Q: What does DD-r2SCAN give for the Sn-F pair (Sn_Si–F_i) in α-quartz SiO2 (most stable configuration of each charge state) (remark: the supercell may bias an open shell's anisotropy; not checked against measurements)?
A: The lowest principal value of the elastic dipole (positive if it expands the crystal) (charge 0) is 2.7 eV, the middle principal value of the elastic dipole (positive if it expands the crystal) (charge 0) is 5.7 eV and the highest principal value of the elastic dipole (positive if it expands the crystal) (charge 0) is 13.0 eV.

Q: What does ωB97X-D3(BJ) give for the gas-phase conversion of W(CH3)6 to W(SiH3)(CH3)5 via silylation by Si2H6 with release of SiH3CH3?
A: The transition-state entropy at 298 K and 1 bar (relative to the separated reactants, singlet path) is -225.5 J/(mol K) and the zero-point contribution to the transition-state enthalpy (relative to the separated reactants, singlet path) is 27.6 kJ/mol.

Q: What does HSE06 on r2SCAN geometries give for an O atom (bonded to 2 In and 1 Ga; 3.23 Å from the defect) at an O vacancy (charge 0; the missing O was bonded to 2 In and 1 Ga; nearest metals In at 1.8 Å, Ga at 1.8 Å, In at 2.5 Å, Ga at 3.6 Å and Ga at 3.6 Å) in a-InGaO (In:Ga = 1:2) (remark: such values missed their lab check; a learned potential made the glass)?
A: The quadrupole coupling C_Q of ¹⁷O is 6.11 MHz.

Task: estimate the HSE06 on r2SCAN geometries result for GaAlAs2 (P-4m2) with Te on 3.12% of the As sites (6.8×10²⁰ cm⁻³) (ordered alloy, periodic array of neutral dopants, at the undoped r2SCAN lattice, no spin-orbit coupling) (remark: not checked against measurements; the sampled k-points may miss some valleys).
Answer: Fermi level above the conduction band edge 0.381 eV